Simulation summary

## K2TiP2 (space group Ibam)
r2SCAN results
electronic part of the relative permittivity at the r²SCAN level: 7.07

## orthorhombic KB₅O₁₀H₄ (space group Aea2)
r2SCAN results
electronic part of the relative permittivity at the r²SCAN level: 1.94

## hexagonal SrP (space group P6̄2m)
r2SCAN results
electronic part of the relative permittivity at the r²SCAN level: 6.64

## Rb2ZrF6 (space group P-3m1)
r2SCAN results
electronic part of the relative permittivity at the r²SCAN level: 2.16